First-principles data

| formula | space group | case | experimental value | theory | remark | result |
|---|---|---|---|---|---|---|
| Na2Ca3B2N6C | P4_2/nnm | - | - | r2SCAN0 | - | theoretical band-gap energy 4.2 eV |
| CsIrS2O8 | P-3 | - | - | HSE | - | formation energy from the elements -1.4 eV atom⁻¹ |
| Mo3W3Ga2Te6 | P-6 | - | - | r2SCAN+rVV10 | - | mass density 8.54 g/cm3; energy above the lowest-energy combination of other phases 155 meV/atom; atomisation energy per atom 4.70 eV atom⁻¹ |
| In4CdAs4Te | P-3m1 | - | - | r2SCAN+rVV10 | - | mass density 5.70 g/cm3; energy above the lowest-energy combination of other phases 108 meV/atom; atomisation energy per atom 2.95 eV atom⁻¹; electronic density of states at the Fermi level N(E_F) 0.22 per eV per atom |
| beryllium polonide (BePo) | P6_3mc | H in an interstitial position | - | the study of a defect (r2SCAN, against HSE06's band edges) | - | E_f(defect) at E_F = (E_V + E_C)/2 for the most favorable chemical potentials 1.12 eV |
| Mo5Al13 | C2/m | (001) surface | - | r²SCAN | - | surface formation energy 2.1 J m-2 |
| PtRbCs3Te | Pmn2_1 | - | - | HSE | - | theoretical band-gap energy 2.6 eV |
| Sc2OsSi | F-43m | - | - | r2SCAN+rVV10 | - | formation energy from the elements -0.5 eV atom⁻¹ |
| Be2Hg16GdLiSe20 | P-4 | (101) surface | - | r2SCAN+rVV10 | perhaps lowered by a distortion | surface formation energy 0.4 J m-2 |
| cadmium orthosilicate (Cd2SiO4) | R-3 | - | - | HSE | - | net magnetic moment μ 0.0 μB per atom |
| Cu2Zr2Mg | P4/mbm | - | - | r²SCAN | - | mass density 6.14 g/cm3; energy above the lowest-energy combination of other phases 16 meV/atom; atomisation energy per atom 4.31 eV atom⁻¹; electronic density of states at the Fermi level N(E_F) 0.76 per eV per atom |
| magnesia (MgO) | P6_3/mmc | - | MgO (fcc, Fm-3m): formation enthalpy = -143.84 kcal/mol, or -3.1188 eV/atom (298 K) | r²SCAN | - | formation energy from the elements -2.9 eV atom⁻¹ |
| TlVO3 | Pbcm | (100) surface | - | r2SCAN+rVV10 | perhaps lowered by a distortion | surface formation energy 0.3 J m-2 |
| Os3CoAs8 | C2/m | - | - | r²SCAN | - | theoretical band-gap energy 0.0 eV |
| Ta3NbW2Re4 | I4/mmm | - | - | r²SCAN | - | modulus of elasticity in shear 151 GPa; Young's modulus 389 GPa |
| CuAcTeS | P2_1/c | - | - | r2SCAN+rVV10 | - | formation energy from the elements -1.5 eV atom⁻¹ |